Computed values

PBEsol gives LaIn2BiSe4 [P2/m] (-1.2% biaxial strain in the (010) plane) a volume of 29 Å³ per atom.
r²SCAN+D3(BJ) predicts that ordered NiTe0.5Se1.5 [Pm] has a volumetric mass density of 7.032 g/cc and a ⟨dNN⟩ of 2.407 Å.
r2SCAN gives ordered In0.6Al0.4P [C2/m] (+2.4% biaxial strain in the (001) plane) a largest Al–ligand distance in the first coordination shell of 2.619 Å and an εzz (z normal to the (001) plane) of -1.725 %.
GFN1-xTB (tight binding) gives GaAl5P6 [P31m] (+1% uniaxial strain along [11-20], other dimensions held) an E_strain of 0.817 meV/atom and a uniaxial stress (+ tensile, − compressive) of 1.161 GPa.
PBEsol predicts that Mn2C [Pnnm] (+0.8% uniaxial strain along [010]) has a magnetization M of 1.0 μB per atom.
HSE06 gives TiZnAl [P63/mmc] a formation enthalpy of -0.3 eV per atom.
r2SCAN gives Hf3NbC2Si2 [P-6m2] a formation enthalpy of -0.8 eV per atom.
SCAN gives HfMo2CrN4 [P3m1] a density of states N(E) averaged over approximately EF ± 0.2 eV of 0.486 states/eV per atom and a largest local spin magnetic moment μ_spin of 0.000 Bohr magnetons.
PBEsol+SOC predicts that WIrCo2 [Cmcm] has a magnetization M of 0.1 μB per atom.
PBEsol predicts that VZn5Ag2 [I4/mmm] (on the lattice of VAu5Ag2) has a magnetization M of 0.1 μB per atom.
PBEsol predicts that La2Ru3Pd4 [Fmmm] has a density of states N(E) averaged over approximately EF ± 0.2 eV of 0.793 states/eV per atom.
SevenNet-0 (machine-learned potential) predicts that V6WSi [Pm-3] has a speed of sound (longitudinal, polycrystalline) of 5.860 km/s, a S-wave velocity of the polycrystalline material of 2.437 km/s and a Debye temperature from elastic constants of 342.6 K.